First-principles data

r²SCAN+rVV10 predicts that an F atom (in ClF; bonded to Cl) of reacted ClF3 (split into ClFO (with O from the slab, with no bond to the surface) and 2 × F (on Si)) on dehydrated amorphous SiO2 surface exposing strained silicon atoms and bearing 1.4 free OH groups per square nanometer (coverage 0.69 per nm²) (remark: one small patch, and a learned potential made the glass; the surface is metastable, as it has a lower form; other products may be lower) has a length of the F–Cl bond of 1.69 Å and a Δz above the uppermost heavy atom of the adsorbate-free surface of 1.5 Å.